the aqueous cleavage of the Si-N bond of Si(NH2)3-NHSi(OH)3 (a cluster model of silicon nitride) by HF with H3O⁺ (3 further explicit waters, etchant at 1 mol/L, its parts already together, associative path) was studied in LC-ωPBE-D3(BJ)/SMD//B3LYP-D4 (remark: this method missed its lab check), where its Gibbs free energy of TS5 (H transfer) relative to the separated reactants at 25 °C equals -126.5 kJ mol⁻¹, its relative free energy ΔG of the adduct IM5 at 25 °C (separated reactants taken as zero) equals -150.2 kJ mol⁻¹, its free energy of the sixth intermediate, an adduct, with respect to the isolated reactants at 25 °C equals -135.4 kJ mol⁻¹ and its ΔG_TS7 relative to the separated reactants, Si-N cleavage, 25 °C equals -104.1 kJ mol⁻¹.